First-principles data

| compound | system | method | remark | reaction energy per molecule (from the uncoated surface and the gas, negative if favourable) [eV] |
|---|---|---|---|---|
| clean copper (111) surface | ordered monolayer of the alcohol C4H10O (R-OH → RO* + ½ H2, R = butyl), 4.55 × 10¹⁴ molecules/cm², 1 per cell | optB88-vdW on rev-vdW-DF2 geometries | not checked against measurements | -0.67 |